Calculated properties

optB88-vdW//rev-vdW-DF2 predicts that the reaction Ta((CH3)3CN)(N(CH3)2)2N* + H* → Ta((CH3)3CN)(N(CH3)2)N* + HN(CH3)2* on N-terminated ε-TaN(10-11) (remark: the same calculation in rev-vdW-DF2 missed its lab check) has an activation barrier from reactants adsorbed at infinite separation of 1.90 eV.
r2SCAN-D4//ωB97X-D3(BJ) predicts that WO(OH)Cl3 + H2O → WO(OH)2Cl2 + HCl (gas-phase protonolysis) (remark: the same calculation in ωB97M-V missed its lab check on activation energies; the saddle lies below the separated products) has an activation enthalpy at 298 K relative to the separated reactants on the singlet surface of -14.9 kJ/mol.
r2SCAN meta-GGA predicts that a Ga atom (with a share of the trapped electrons; neighbours O at 1.85, 1.94 and 2.00 Å; nearest metal Ga at 2.47 Å; 0.93 Å from the defect) at an O vacancy (charge 0; the missing O was bonded to 2 Ga and 1 Zn; nearest metals Ga at 0.9 Å, Ga at 2.0 Å, Zn at 2.2 Å, Zn at 2.9 Å and Ga at 3.2 Å) in amorphous In-Ga-Zn oxide (In:Ga:Zn = 2:3:1) (remark: a learned potential made the glass; includes a lasting rearrangement of the glass) has a n$_s$(defect) − n$_s$(no defect) within the same atom's sphere of 0.10.
r2SCAN ΔSCF on r2SCAN+rVV10 geometries gives a C atom (bonded to H, 2 C and O) of intact adsorbed AlMe2(OiPr) on Si(100)-(2×1), with one F on each dimer atom (coverage 0.85 per nm²) (remark: not checked against measurements; at best metastable, as a reacted form is lower) an initial-state part of the C 1s shift (relative to C bonded to H, O and 2 C in gaseous AlMe2(OiPr)) of 2.65 eV.
r2SCAN ΔSCF predicts that a Zn atom (neighbours O at 1.88, 1.90 and 1.93 Å; nearest metal Zn at 2.84 Å; 2.27 Å from the defect) at an O vacancy (charge +2; the missing O was bonded to 1 Ga and 2 Zn; nearest metals Zn at 2.3 Å, Zn at 2.4 Å, Zn at 2.9 Å, Ga at 3.0 Å and Ga at 3.1 Å) in amorphous mixed oxide of indium, gallium and zinc in the atomic proportions 1:3:6 (remark: not checked against measurements; a learned potential made the glass; includes a lasting rearrangement of the glass; without the cell's charged background, about 0.2 eV higher per unit of positive charge) has a ΔBE(Zn 2p) relative to the Zn mean in the defect-free film of 0.67 eV.
DFT (PBEsol) gives anti-site disordering in ruthenium aluminide (RuAl) (space group Pm$\bar{3}$m, no. 221) (LRO parameter η = 0.00 (η = 1 perfectly ordered, η = 0 random), spins initialized parallel) (remark: a cell changed shape, which a film might not allow; it may no longer have this structure; relaxed without spin) a density ρ of 7.67 g/cm3 and a ΔV/V$_0$ vs. the defect-free crystal with equal site count (uncertainty ≥ 0.5 percentage points) of 5.1 %.
r2SCAN meta-GGA predicts that a regular Si-Si bond with added OH near the interface of SiO2 on Si0.75Ge0.25(001) strained to Si (1.6 Å into the Si0.75Ge0.25 from interface 1) (remark: one site in one model; a lower structure may be missing; its depth differs with its charge; not checked against measurements) has an energy released on binding a free OH radical (positive if bound), charge 0 throughout of 2.48 eV.
r2SCAN-D4//ωB97X-D3(BJ) gives the gas-phase dissociative electron attachment e⁻ + BH(tBu)2 → BH(tBu)⁻ + tBu (remark: not checked against measurements; a ground state's spin is unsure) a thermodynamic energy threshold E$_{thr}$ at 0 K of 3.49 eV.
optB88-vdW//rev-vdW-DF2 predicts that the decomposition of adsorbed Mo(HCl)(NH) to adsorbed Mo(NH) and HCl over the Mo/N-terminated (001) surface of β-Mo$_2$N (remark: the same calculation in rev-vdW-DF2 missed its lab check) has a reaction barrier measured from the adsorbed reactant of 0.32 eV.
transition-state theory on RPBE with r2SCAN+rVV10's prefactor gives the isolated Pd adatom on Ag(111) at an A step (square microfacet) (remark: the same calculation in r2SCAN+rVV10 missed its lab check on barriers; the prefactor is assumed, and may be tenfold off) a step-edge exchange rate per path for adatom descent at 25 °C of 2.4e+09 s⁻¹, a step-edge exchange rate per path for adatom descent at 100 °C of 9.3e+09 s⁻¹ and a step-edge exchange rate per path for adatom descent at 250 °C of 4.3e+10 s⁻¹.
HSE06 on r2SCAN geometries predicts that a Zn atom (bonded to 4 O; 2.97 Å from the defect) at interstitial H (charge -1; as a hydroxyl; nearest metals Zn at 2.4 Å, Zn at 2.4 Å, Zn at 2.7 Å, Zn at 2.8 Å and Zn at 2.9 Å) in amorphous indium-zinc oxide (1:3 In:Zn) (remark: such values missed their lab check; a learned potential made the glass; it may ionize in a larger cell; metals trap two of the electrons, and in HSE06 such forms are almost never as stable as charge +1; includes a lasting rearrangement of the glass) has a zinc-67 quadrupolar coupling C_Q of -16.4 MHz.
HSE06 hybrid DFT gives Sr on Hf's site next to W on Hf's site in monoclinic HfO2 (space group P21/c) (charge +1, spin 1/2, about C1 symmetry, nucleus: Hf with 7 O at 1.97 to 2.56 Å, 2.08 Å from the atom with the most spin) (remark: this charge is never the stable one; the isotropic part lacks core polarization) an isotropic component of the ¹⁷⁷Hf hyperfine tensor of -25.9 MHz and a ¹⁷⁷Hf anisotropic hyperfine parameter b (A∥ = a + 2b) of -0.90 MHz.
HSE06 hybrid DFT predicts that Cu incorporated on the Zn sublattice in zinc-blende ZnS (remark: this method missed its lab check on levels) has a ZPL position for electron capture by a center of charge 0 of 2.30 eV, a Franck–Condon shift for electron capture at charge 0 of 0.27 eV, an average phonon energy for electron capture in charge state 0 of 33 meV, a lower-bound Huang-Rhys factor for capture of an electron by the defect with charge 0 of 8.0, a classical electron capture barrier for charge state 0 of 3.88 eV and a peak emission energy E$_{em}$ for electron capture at charge 0 (if radiative) of 2.03 eV.
HSE06 ΔSCF on r2SCAN+rVV10 geometries gives a C atom (in C5H7O2; bonded to O and 2 C; one of 2 alike) of reacted acetylacetone (enol) (split into C5H7O2 (on In) and H (on O)) on In$_2$O$_3$(111) (bixbyite, hydroxylated, bridging OH: 3.4 nm⁻²) (θ = 0.56 nm⁻²) (remark: not checked against measurements; other products may be lower; less sure, as electrons probably drifted into a level that the hole pulls down) a ΔBE of C 1s with respect to C bonded to O and 2 C in isolated acetylacetone (C-O 1.25 Å, C-C 1.43 to 1.50 Å) of -1.45 eV.
CCSD(T)//ωB97X-D3(BJ) predicts that the gas-phase dissociative ionization e⁻ + BMe(NMe2)2 → BMe(NMe2)⁺ + NMe2 + 2 e⁻ (remark: not checked against measurements) has a thermodynamic energy threshold E$_{thr}$ at 0 K of 10.38 eV.
optB86b-vdW on r2SCAN geometries gives Rh migration by the vacancy mechanism in Ti2AlN (space group P63/mmc) (on Al's site, paired with a vacancy of Al) (remark: not checked against measurements; activation energies built on it missed their lab check) an activation energy for migration within the (001) plane of 0.80 eV and a highest saddle-point energy for solute jumps, relative to the most stable solute–vacancy pair of 0.68 eV.
r2SCAN+rVV10 predicts that the reaction O-H* + SnBr4 → O-SnBr3* + HBr (first ligand exchange) on non-crystalline InGaZnO$_4$ bearing 6.9 surface OH groups per nm² (lateral cell size 1.16 nm²) (remark: one patch of a glass that a learned potential made) has a zero-point correction to the adsorption energy of the unreacted molecule of 0.02 eV.
r2SCAN+rVV10//rev-vdW-DF2 gives bond cleavage in Si$_2$H$_6$* to yield SiH$_3$SiH$_2$* and H* on Ru(0001) with an acetylacetonate adlayer of 2.5 ligands nm⁻² (1.59 nm² cell, acac: acetylacetonate) (remark: the same calculation in rev-vdW-DF2 missed its lab check on clean surfaces' barriers; any barrier to entering the layer is left out; the top lies below the separated reactants or products) an energy of the activated complex relative to the reactant in the gas phase of -4.98 eV.
transition-state theory on HSE06-D3(BJ)//r2SCAN+rVV10 with a ωB97M-V cluster correction predicts that the reaction GeH2C4H9* → GeH3* + CH2C(CH3)2(g) (β-hydride elimination; the group's β H atom goes to the Ge atom that bore the alkyl) at the two atoms of one dimer (Ge-GeH2C4H9 and Ge-H) on otherwise H-covered Si(001)-2×1, with its top layer of Ge (lateral cell size 2.36 nm²) (remark: not checked against measurements) has a log₁₀[k(400 °C)/s⁻¹] for the barrier-crossing step of -12.5, a log₁₀[k(600 °C)/s⁻¹] for the barrier-crossing step of -6.5, a log₁₀[k(800 °C)/s⁻¹] for the barrier-crossing step of -2.7 and a log₁₀[k(1000 °C)/s⁻¹] for the barrier-crossing step of -0.2.
ωB97M-V/C-PCM//B3LYP-D4 predicts that the reaction of H$_3$O⁺(aq) with the SiO$_2$ model cluster Si(OSiH$_3$)(OH)$_2$-OH that hydrolyzes the Si–O bond (with 3 extra explicit water molecules and 1 M etchant, via an associative route) (remark: this method missed its lab check; the change with temperature is unreliable; probably too high, as the hydronium must stay beside the bond) has a log10 of the reaction rate per bond in 1/s from the Eyring equation at 80 °C with 1 M etchant of 0.2 and a log10 of the reaction rate per bond in 1/s from the Eyring equation at 160 °C with 1 M etchant of 0.6.
HSE06 on r2SCAN geometries gives an In atom (bonded to 6 O; 2.97 Å from the defect) at interstitial H (charge +1; as a hydroxyl; nearest metals Zn at 2.4 Å, In at 2.5 Å, In at 2.6 Å, In at 2.7 Å and In at 3.0 Å) in amorphous In-Ga-Zn oxide (In:Ga:Zn = 5:1:6) (remark: such values missed their lab check, which had only other elements; a learned potential made the glass; the structure isn't a minimum in HSE06) a ¹¹⁵In NQCC (C_Q) of 204 MHz.
PBEsol ΔSCF on HSE06 geometries gives an O atom (bonded to 3 Hf at 2.05 to 2.21 Å; 3.1 Å from the defect's centre; 3.4 Å into the amorphous HfO2 from the interface) at an O vacancy with added 2 F (charge 0; 1.4 Å into the amorphous HfO2 from the interface) in a stack of a-HfO$_2$/a-InGa$_3$Zn$_2$O$_8$ stack (remark: atoms' shifts narrowly missed their lab check; one small model of the interface; includes a wider rearrangement of the stack) an O 1s binding energy shift with respect to the same atom without the defect of -0.55 eV, an initial-state contribution to the O 1s core-level shift relative to the same atom without the defect of -0.49 eV and a ΔE$_B$^final(O 1s), screening term only, vs. the same atom without the defect of -0.06 eV.
DD-PBE0 on r2SCAN geometries gives interstitial Ni in amorphous Si$_4$O$_5$N$_2$ (total charge -1, E$_F$ halfway between the band edges, sample mean over cells with the metal at each cell's lowest-energy site) (remark: not checked against measurements; a learned potential made the glass) a dissolution energy with respect to a free Ni atom of -1.58 eV.
RPBE on r2SCAN geometries predicts that Sb diffusing interstitially in zirconium monocarbide (ZrC) (space group Fm$\bar{3}$m, no. 225) (remark: not checked against measurements) has an E$_m$ (3D) of 4.45 eV, a highest saddle-point energy along the Sb diffusion path relative to bulk Sb of 12.47 eV, a relative energy of the true interstitial configuration, referenced to the most stable configuration with the atom on a host site of 3.02 eV and a migration barrier for purely interstitial diffusion, without occupying a host lattice site of 1.44 eV.